* FePt$_{2}$Ti (I4/mmm): PBEsol longitudinal speed of sound in a polycrystal 5.197 km/s, transverse speed of sound in a polycrystal 2.887 km/s, elastic Debye temperature 397.0 K
* C$_{4}$H$_{3}$BrN$_{2}$ (P2$_{1}$/c), at a pressure of 2 GPa: r2SCAN+D3(BJ) (remark: without LO-TO splitting) top optical phonon 3196 cm-1
* GeBiSbTe4 (#8): r2SCAN+rVV10 shortest distance from Sb to its first shell of neighbours 2.963 Å, longest distance from Sb to its first shell of neighbours 3.226 Å
* Co$_{3}$CuTa$_{2}$ (R-3m): HSE06 density of states within about 0.2 eV of the Fermi level 0.333 states/eV per atom, shear modulus (Hill average) 125.0 GPa, Young's modulus (Hill average) 320.7 GPa, elastic constant C11 416.5 GPa, elastic constant C12 142.5 GPa, elastic constant C13 159.2 GPa
* CaGaIr$_{2}$Y (Imm2): r2SCAN-L density of states within about 0.2 eV of the Fermi level 0.543 states/eV per atom
* Fe3Ir (P4/mmm): PET-OMat-S (machine-learned potential) lowest optical phonon at the zone centre (negative if imaginary) 128.7 cm⁻¹
* AsBaO$_{6}$V (P312): PET-MAD-S 1.6 (machine-learned potential) bulk modulus 109 GPa
* Al$_{4}$CoIr$_{5}$ (P4/mmm), at a pressure of 20 GPa: PBEsol net moment 0.3 μB/atom
* AlAs$_{3}$GaIn$_{4}$N$_{3}$ (Cm), at a pressure of 15 GPa: PBEsol (remark: doubtful: the average over energy may be far from the value at the Fermi level itself, and can even change the other way) density of states within about 0.4 eV of the Fermi level 0.235 states/eV per atom
* F$_{6}$In$_{2}$MoNa (P4/mmm), P4/mmm-type order, 67% pairs of dissimilar atoms: r²SCAN net moment 0.3 μB/atom
* MoNi$_{3}$ (R-3m), keeping the MoPd$_{3}$ lattice: MACE-MPA-0 (machine-learned potential) bulk modulus 26 GPa
* GeSe2 (I-42d), -1.5% biaxial strain in the (110) plane: HISS calculated band gap 3.0 eV; vs experimental value: unstrained GeSe2 (amorphous): optical gap 2.2 eV (optical absorption)
* Ta3MoN2 (P3m1): rMS-RPBEl volume 13 Å³/atom
* CuNi$_{2}$Te$_{6}$ (C2/m): r2SCAN+D3(BJ) volume 23 Å³/atom
* C$_{4}$Nb$_{2}$TiW (P3m1): r²SCAN energy of formation -0.2 eV/atom
* O$_{5}$VW (C2/c): LDA (remark: doubtful: it includes the strain energy of another functional's geometry) energy of formation -2.6 eV/atom
* Ba2CuOsO6 (I4/m), -4.5% biaxial strain in the (001) plane: PBEsol volume 13 Å³/atom
* Mn3Al3SiGe2 (Amm2): PBEsol volume 12 Å³/atom
* Ge$_{2}$HfTaW$_{2}$ (P4mm), keeping the HfTaV$_{2}$Ge$_{2}$ lattice: HSE06 density of states within about 0.2 eV of the Fermi level 0.398 states/eV per atom, elastic constant C11 335.2 GPa, elastic constant C12 400.6 GPa, elastic constant C13 144.9 GPa, elastic constant C33 487.8 GPa, elastic constant C44 101.3 GPa
* ClF$_{3}$K$_{2}$Pd (Amm2): LDA mean electron mass 1.32 m_e
* gadolinium cobalt germanide GdCo2Ge2 (I4/mmm, No. 139), fixed NpCo2Ge2 cell: PBEsol density of states within about 0.2 eV of the Fermi level 0.652 states/eV per atom, spin polarisation near the Fermi level 7.29 %, largest spin moment on one atom 6.951 μB
* Cl$_{6}$InPbSc (P312), +1.5% [0001] uniaxial strain: OFR2 volume 30 Å³/atom
* Hg$_{2}$Mg$_{2}$STe$_{3}$ (P3m1): PBEsol shear modulus (Hill average) 11.60 GPa, Young's modulus (Hill average) 31.81 GPa, elastic constant C11 56.82 GPa, elastic constant C12 35.79 GPa, elastic constant C13 29.46 GPa, elastic constant C33 68.74 GPa
* YAgCuPb (F-43m): PBEsol bulk modulus 81 GPa
* BaH$_{12}$Sn$_{2}$Sr (R-3m): r²SCAN (remark: doubtful: it includes the strain energy of another functional's geometry) energy of formation -0.1 eV/atom
* Lu3Ru2Zn4 (C2/m): r²SCAN volume 18 Å³/atom
* NaCl-type cuprous hydride: AM05 (remark: doubtful: the k-mesh, or the interpolation on it, may be too coarse) shear modulus (Hill average) 54.75 GPa, Young's modulus (Hill average) 147.3 GPa, elastic constant C11 204.6 GPa, elastic constant C12 135.3 GPa, elastic constant C44 74.43 GPa
* Pt$_{2}$SnU$_{2}$ (P4/mbm): PBEsol+SOC density of states within about 0.2 eV of the Fermi level 2.203 states/eV per atom, largest spin moment on one atom 1.341 μB, largest orbital moment on one atom, in size 1.900 μB
* orthorhombic beryllium silicon nitride, -0.8% [010] uniaxial strain: PBEsol lowest optical phonon at the zone centre (negative if imaginary) 288.0 cm⁻¹, mean electronic relative permittivity 4.598, long-wavelength refractive index (mean over directions) 2.144
* Ag$_{2}$Ga$_{2}$S$_{5}$Zn (Cm), -1.5% isotropic strain within the (001) plane: r²SCAN lattice constant a 19.78 Å, lattice constant b 3.717 Å, lattice constant c 5.904 Å, density 4.639 g/cm³, mean distance to the nearest neighbour 2.315 Å, shortest distance from Ag to its first shell of neighbours 2.502 Å
* BaMn$_{2}$PSb (I4mm), AFM, alternating (110) planes: r²SCAN net moment 0.0 μB/atom
* Al$_{3}$Fe$_{9}$O$_{2}$ (P-3m1): PET-OMat-S (machine-learned potential) (remark: without LO-TO splitting) top optical phonon 393 cm-1